First-principles data

A (010) film of MgPd3P (about 8 Å thick (on the ordered crystal's own axes), with Li for the outermost Mg) was studied in HISS+SOC, where its computed E_gap equals 0.0 eV.
the Fe-Ga compound Fe₈Ga (space group No. 139) was studied in DFT (PBEsol), where its density of states within about 0.2 eV of the Fermi energy equals 0.994 states/eV per atom, its spin polarisation near the Fermi level equals 18.15 %, its modulus of rigidity (Hill average) equals 97.27 GPa, its E_VRH equals 248.8 GPa, its elastic stiffness c11 equals 252.0 GPa and its elastic stiffness c12 equals 151.4 GPa.